## AlCl3 on the GaN(0001) surface with three F atoms per four top-layer Ga, coverage 0.95 per nm², intact
ωB97M-V//r2SCAN+rVV10 results
remark: not checked against measurements; partly dissociated, with a bond stretched by over 18%; the slab has an unscreened polarization field; at best metastable, as a reacted form is lower in r2SCAN+rVV10; a bond of the surface opens
adsorption energy (against half a free Al2Cl6 molecule): -2.99 eV

## Ne/1H-MoS2 (one Ne atom, free-standing monolayer, one top-side V_S)
rev-vdW-DF2 on r2SCAN+rVV10 geometries results
remark: r2SCAN+rVV10 missed its lab check on the few such cases measured
adsorption energy (in its physisorption well on the upper side, negative if bound): -0.052 eV

## one He atom on free-standing graphene with a divacancy whose 4 rim atoms are replaced by O
RPBE-D3(0) on r2SCAN+rVV10 geometries results
remark: r2SCAN+rVV10 missed its lab check on the few such cases measured
adsorption energy (in its physisorption well, negative if bound): -0.033 eV

## BH3 on a suspended single layer of MoS2, coverage 0.72 per nm², intact
rev-vdW-DF2//r2SCAN+rVV10 results
remark: not checked against measurements
adsorption energy (against half a free B2H6 molecule): 0.24 eV

## Si/Al(111), 2.0 Si atoms/nm², most stable site
rev-vdW-DF2 results
remark: this method missed its lab check on pure metals
adsorption energy (Si taken from solid Si, negative if exothermic): 0.62 eV

## atomic O on the Si-terminated NiSi2(111) surface, 2.0 O atoms/nm², most stable site
r2SCAN+rVV10 on rescaled rev-vdW-DF2 geometries results
remark: the same calculation in rev-vdW-DF2 missed its lab check on pure metals
adsorption energy (O taken from gaseous H2O minus H2, negative if exothermic): 0.06 eV

## adsorbed B atom on Al3Sc(111) with mixed Al–Sc termination, 1.1 B atoms/nm², most stable site
RPBE on rescaled rev-vdW-DF2 geometries results
remark: the same calculation in rev-vdW-DF2 missed its lab check on pure metals
adsorption energy (B taken from gaseous BH3 minus 3/2 H2, negative if exothermic): -0.16 eV

## isolated CO molecule on unsupported graphene with a V6 pore (one hexagon removed) terminated by 6 H atoms, one per edge atom
RPBE-D3(0) on r2SCAN+rVV10 geometries results
remark: r2SCAN+rVV10 missed its lab check on the few such cases measured
adsorption energy (in its physisorption well, negative if bound): -0.198 eV

## F/Rh(111), 1.8 F atoms/nm², most stable site
r2SCAN+rVV10 on rescaled rev-vdW-DF2 geometries results
remark: the same calculation in rev-vdW-DF2 missed its lab check on pure metals; the slab may have a lower magnetic state
adsorption energy (F taken from gaseous HF minus ½ H2, negative if exothermic): -0.14 eV

## clean Ge(001)-(2×1) surface, reaction As4(g) → As4* (adsorption of a growth species), 2.56 nm² cell
RPBE//r2SCAN+rVV10 results
remark: not checked against measurements
adsorption energy (negative if bound): -0.21 eV

## AlMe2Cl adsorbed on β-Si3N4(0001) with 6.0 OH and 6.0 NH per nm², coverage 0.67 per nm², intact
RPBE-D3//r2SCAN+rVV10 results
remark: not checked against measurements; the surface is metastable, as it has a lower form; a bond of the surface opens
adsorption energy (against half a free [AlMe2Cl]2 molecule): -0.75 eV

## AlMe2Cl adsorbed on Si(100)-(2×1), with one NH2 and one H on each dimer, and every NH2 on the same side of the row, coverage 0.85 per nm², intact
rev-vdW-DF2//r2SCAN+rVV10 results
remark: not checked against measurements
adsorption energy (against half a free [AlMe2Cl]2 molecule): -0.87 eV

## AlMe2Cl adsorbed on GaAs(100)-(2×2), ending in As-S pairs, coverage 0.78 per nm², intact
RPBE-D3//r2SCAN+rVV10 results
remark: not checked against measurements
adsorption energy (against half a free [AlMe2Cl]2 molecule): -0.58 eV

## AlCl3 adsorbed on hydroxylated monoclinic ZrO2(001), with 7.5 bridging OH per nm², coverage 0.93 per nm², intact
HSE06-D3//r2SCAN+rVV10 results
remark: not checked against measurements
adsorption energy (against half a free Al2Cl6 molecule): -2.29 eV

## H-terminated AlN(0001), reaction GaCH3(g) → GaCH3* (adsorption of a growth species), H on three top atoms in four, 1.00 nm² cell
r2SCAN+rVV10 results
remark: not checked against measurements
adsorption energy (negative if bound): -2.94 eV

## one H2S molecule on a defect-free, unsupported hexagonal SiO2 bilayer membrane
HSE06-D3(BJ) on r2SCAN+rVV10 geometries results
remark: r2SCAN+rVV10 missed its lab check on the few such cases measured
adsorption energy (in its physisorption well, negative if bound): -0.208 eV
energy relative to the free gas (in its well within the opening): 0.383 eV

## AlMe3 adsorbed on 4H-SiC(0001), with one H on each top Si atom, coverage 1.02 per nm², intact
HSE06-D3//r2SCAN+rVV10 results
remark: not checked against measurements
adsorption energy (against half a free Al2Me6 molecule): 0.00 eV

## adsorption structure of BH3 on bare, non-hydroxylated m-HfO2(-111), coverage 0.76 per nm², intact
RPBE-D3//r2SCAN+rVV10 results
remark: not checked against measurements
adsorption energy (against half a free B2H6 molecule): -0.99 eV

## He/1H-WS2 (one He atom, free-standing monolayer, one top-side V_S)
HSE06-D3(BJ) on r2SCAN+rVV10 geometries results
remark: r2SCAN+rVV10 missed its lab check on the few such cases measured
adsorption energy (in its physisorption well on the upper side, negative if bound): -0.028 eV

## BH3 on the Ru(0001) surface covered by one monolayer of H occupying fcc threefold hollows, coverage 0.99 per nm², intact
r2SCAN+rVV10 results
remark: not checked against measurements; a bond of the surface opens
adsorption energy (against half a free B2H6 molecule): -0.58 eV

## adsorbed H atom on RhAl(110) with mixed Al–Rh termination, 1.3 H atoms/nm², most stable site
RPBE on rescaled rev-vdW-DF2 geometries results
remark: the same calculation in rev-vdW-DF2 missed its lab check on pure metals
adsorption energy (H taken from gaseous ½ H2, negative if exothermic): -0.31 eV

## atomic O on the Si-terminated MnP-type RhSi(011) surface, axes b < a < c, 1.3 O atoms/nm², most stable site
BEEF-vdW on rescaled rev-vdW-DF2 geometries results
remark: the same calculation in rev-vdW-DF2 missed its lab check on pure metals
adsorption energy (O taken from gaseous H2O minus H2, negative if exothermic): 0.15 eV

## atomic F on the Si-terminated tetragonal MoSi2(112) surface, 1.2 F atoms/nm², most stable site
rev-vdW-DF2 results
remark: this method missed its lab check on pure metals
adsorption energy (F taken from gaseous HF minus ½ H2, negative if exothermic): -1.76 eV

## Si/Ir(100), 1.7 Si atoms/nm², most stable site
r2SCAN+rVV10 on rescaled rev-vdW-DF2 geometries results
remark: the same calculation in rev-vdW-DF2 missed its lab check on pure metals; the real surface reconstructs, unlike this one
adsorption energy (Si taken from solid Si, negative if exothermic): -2.46 eV

## clean Si(001)-2×1 terminated by a monolayer of As, reaction As2(g) → As2* (adsorption of a growth species), 2.36 nm² cell
r2SCAN+rVV10 results
remark: not checked against measurements; includes a rearrangement of the surface
adsorption energy (negative if bound): -0.52 eV

## adsorbate-free AlAs(110), reaction As2(g) → As2* (adsorption of a growth species), 1.36 nm² cell
RPBE//r2SCAN+rVV10 results
remark: not checked against measurements
adsorption energy (negative if bound): -0.74 eV

## F/Mo(110), 1.8 F atoms/nm², most stable site
RPBE on rescaled rev-vdW-DF2 geometries results
remark: the same calculation in rev-vdW-DF2 missed its lab check on pure metals
adsorption energy (F taken from gaseous HF minus ½ H2, negative if exothermic): -1.01 eV

## AlCl3 adsorbed on a bare In0.5Ga0.5As(110) slab, coverage 0.69 per nm², intact
r2SCAN+rVV10 results
remark: this method missed its lab check; the alloy is an ordered stand-in
adsorption energy (against half a free Al2Cl6 molecule): -1.47 eV

## AlCl3 adsorbed on fluorinated bixbyite In2O3(111), with 10.1 F per nm², coverage 0.56 per nm², intact
r2SCAN+rVV10 results
remark: not checked against measurements; one of several forms of this termination; a bond of the surface opens
adsorption energy (against half a free Al2Cl6 molecule): -2.16 eV

## one Cl2 molecule on free-standing monolayer h-BN with a ten-atom hole (two fused rings) whose 8 rim atoms each carry one H, the relaxed defect's two sides differ, and one is called the upper
rev-vdW-DF2 on r2SCAN+rVV10 geometries results
remark: r2SCAN+rVV10 missed its lab check on the few such cases measured; the molecule can also react with the sheet
adsorption energy (in its physisorption well on the upper side, negative if bound): -0.303 eV
energy relative to the free gas (in its well within the opening): -0.042 eV

## clean GaP(001)-2×4 with mixed dimers, reaction GaCH3(g) → GaCH3* (adsorption of a growth species), 2.36 nm² cell
RPBE//r2SCAN+rVV10 results
remark: not checked against measurements; a bond of the slab itself opens
adsorption energy (negative if bound): -1.24 eV

## atomic B on the Si-terminated C54-TiSi2(111) surface, axes a < b < c, 1.5 B atoms/nm², most stable site
r2SCAN+rVV10 on rescaled rev-vdW-DF2 geometries results
remark: the same calculation in rev-vdW-DF2 missed its lab check on pure metals; the clean surface is partly reconstructed
adsorption energy (B taken from gaseous BH3 minus 3/2 H2, negative if exothermic): -0.61 eV